{"formula": "tetragonal Sn₂OF₂", "sg": "P4₂/nmc, no. 137", "xc": "r2SCAN", "shortest Sn–O bond length [Å]": 2.11, "shortest Sn–F bond length [Å]": 2.38}
{"formula": "Pt2Mo-type MoNi₂", "xc": "r2SCAN", "shortest Mo–Ni bond length [Å]": 2.53}
{"formula": "rhombohedral Cm₆OsO₁₂", "sg": "R-3, no. 148", "xc": "r2SCAN", "shortest Os–O bond length [Å]": 1.98, "minimum Cm–O interatomic distance [Å]": 2.26}
{"formula": "hexagonal KBiZn₄O₇", "sg": "P6₃mc, no. 186", "xc": "r2SCAN", "shortest Zn–O bond length [Å]": 1.93, "shortest Bi–O bond length [Å]": 2.13, "shortest K–O bond length [Å]": 3.11}
{"formula": "cubic Nb₆PdGa", "sg": "Pm-3, no. 200", "xc": "r2SCAN", "Nb–Nb nearest-neighbor distance [Å]": 2.56, "shortest Nb–Pd bond length [Å]": 2.88, "shortest Nb–Ga bond length [Å]": 2.89}
{"formula": "monoclinic BiMnSe₂Cl", "sg": "C2/m, no. 12", "xc": "r²SCAN+rVV10", "shortest Mn–Cl bond length [Å]": 2.61, "shortest Mn–Se bond length [Å]": 2.61, "shortest Bi–Se bond length [Å]": 2.73}
{"formula": "MnSb2O6", "sg": "P321", "xc": "r²SCAN+U", "shortest Sb–O bond length [Å]": 1.98, "shortest Mn–O bond length [Å]": 2.12}
{"formula": "tetragonal Rb₂PbCoO₄", "sg": "I-4, no. 82", "xc": "r²SCAN+U", "shortest Co–O bond length [Å]": 1.95, "shortest Pb–O bond length [Å]": 2.10, "shortest Rb–O bond length [Å]": 2.83}